Q: What does rev-vdW-DF2 give for gaseous ZnC19H37N3 in the saturated vapor over solid Zn2(C17H32N3)2(Et)2 (C17H32N3 has SMILES CCN(CC)C(=NC1CCCCC1)[N-]C1CCCCC1) (molecular crystal, space group P-1) (remark: this method missed its lab check on differences between like compounds; melting and decomposition are ignored; this method overstates metal-organics' vapor pressures, on average over tenfold; a very soft mode may overstate the entropy and pressure; this functional's sublimation energies depend on the pseudopotentials)?
A: The mol. frac. at temp. where VP is 1 Torr is 1.

Task: estimate the r²SCAN+rVV10//rev-vdW-DF2 result for gaseous Cu2(C6H6F9O3P)4(O2CCF3)2 in the saturated vapor over solid Cu2(C6H6F9O3P)4(O2CCF3)2 (C6H6F9O3P has SMILES FC(F)(F)COP(OCC(F)(F)F)OCC(F)(F)F) (molecular crystal, space group P21/c, 2 formula units per primitive cell, an ordered model of a disordered crystal) (remark: the same calculation in rev-vdW-DF2 missed its lab check on differences between like compounds; melting and decomposition are ignored; a very soft mode may overstate the entropy and pressure).
Answer: mol. frac. at temp. where VP is 1 Torr 0.0047

Task: estimate the PBE0-D4//rev-vdW-DF2 result for gaseous Mg2(thd)2(dmamp)2 in the saturated vapor over solid Mg2(thd)2(dmamp)2 (molecular crystal, space group P-1, 1 formula unit per primitive cell) (remark: the same calculation in rev-vdW-DF2 missed its lab check on differences between like compounds; melting and decomposition are ignored; this method overstates metal-organics' vapor pressures, on average over tenfold; a very soft mode may overstate the entropy and pressure).
Answer: mol. frac. at temp. where VP is 1 Torr 1